Calculated properties

| crystal | space group | case | experiment | functional | remark | magnetic moment per atom [μB/atom] |
|---|---|---|---|---|---|---|
| CoFe3Ni5Pt3 | Pmmm | - | - | GGA-PBE | - | 1.25 |
| barium iron niobate (Ba2FeNbO6) | P4/mmm | (110) biaxial strain, ε_∥ = -3%, ε_⊥ = 0 | - | r2SCAN+rVV10 | not the ground state | 0.47 |
| CrRuCN | R3m | - | - | GGA-PBE | - | 0.35 |
| nickel phosphorus trisulfide (NiPS3) | C2/m | (001) biaxial strain, ε = +2% | - | vdW-DF-cx | - | 0.00 |
| fcc iron | - | - | Fe (fcc, Fm-3m): saturation moment per atom = 2.5 μB (film, metastable fcc, epitaxial, high-spin, lattice constant 3.65 A) | PW91 | not the ground state | 1.03 |
| Cr2CoGa | Fm-3m | at 1.5 GPa | - | RPBE | - | 1.48 |
| Co4FeMnNi2 | P3m1 | - | - | WC | - | 1.08 |
| CoCuPt2 | R-3m | - | - | GGA-PBEsol | doubtful | 0.55 |